## tetragonal SmScSi in I4/mmm
r²SCAN results
net magnetic moment: 2.0 μB/atom

## monoclinic V3SnO8 in P2, biaxially strained by +0.75% in the (100) plane
r²SCAN results
net magnetic moment: 0.2 μB/atom

## cubic ZnFeIr2 in Fm-3m
SOGGA results
net magnetic moment: 1.0 μB/atom

## monoclinic NiVO4 in P2/c, 1.5 GPa
r²SCAN results
net magnetic moment: 0.2 μB/atom

## trigonal V2S3Se in P3m1
LDA results
net magnetic moment: 0.1 μB/atom

## orthorhombic MnGa2BiO8 in Cmmm, lattice parameters set to MnGa2SbO8 values
HSE06 results
net magnetic moment: 0.2 μB/atom

## orthorhombic Na2CoS2 in Ibam
r²SCAN results
net magnetic moment: 0.6 μB/atom

## Sc2Ni9Ga in P4/mmm, -1.2% biaxial strain in the (001) plane
r²SCAN results
net magnetic moment: 0.2 μB/atom

## monoclinic Na2ScCrO4 in P2/m
optB88-vdW results
net magnetic moment: 0.4 μB/atom

## trigonal Ni7Pd2 in P-31m
PBEsol results
net magnetic moment: 0.6 μB/atom

## UFe2Ge2 in I4/mmm, +2% uniaxial strain along [001]
PBEsol+SOC results
net magnetic moment: 0.2 μB/atom

## B2 FeAl, biaxially strained by -0.8% in the (111) plane
rev-vdW-DF2 results
net magnetic moment: 0.3 μB/atom

## monoclinic H4FeO2Br2 in C2/m
PBEsol results
net magnetic moment: 0.4 μB/atom

## monoclinic Cu2MnSiS3Se in Cm, 2.5 GPa
LDA results
net magnetic moment: 0.6 μB/atom

## trigonal SrCuTeO6 in P312
BEEF-vdW results
net magnetic moment: 0.1 μB/atom

## EuHCl in P4/nmm
PBEsol results
net magnetic moment: 2.3 μB/atom

## monoclinic Ta2Co7 in C2/m
r²SCAN results
net magnetic moment: 1.0 μB/atom

## tetragonal CoPt2Pd2 in I4/mmm, 10 GPa
LDA results
net magnetic moment: 0.6 μB/atom

## CuAu-I-type NiMn, lattice parameters set to RuMn values
MVS results
net magnetic moment: 0.0 μB/atom

## tetragonal MnNi3Pt in I4mm, lattice parameters set to MnNi3Co values
HSE06 results
net magnetic moment: 1.3 μB/atom

## IrCo2 in P-3m1, +2.4% biaxial strain in the (0001) plane, other dimensions held
r²SCAN+rVV10 results
net magnetic moment: 0.0 μB/atom

## tetragonal Ti4CoCu8Al3 in P4/mmm, 4 GPa
PBEsol results
net magnetic moment: 0.2 μB/atom

## Cr3Ge5Se2Te6 in Cm
HSE06 results
net magnetic moment: 0.8 μB/atom

## rhombohedral PrAuO3 in R-3c
SOGGA results
remark: doubtful: the cell isn't fully relaxed
net magnetic moment: 0.3 μB/atom